Within rev-vdW-DF2, the reaction PF2* → PF* + F* on Co/Si-terminated CoSi2(110) is found to have a d_TS(F-P), breaking bond of 1.80 Å, a modulus of the imaginary harmonic frequency of the transition structure on a rigid slab of 108 cm-1, a net Bader charge of the adsorbate at the transition state of -0.39 e and a ZPVE correction to the forward barrier height of -0.05 eV.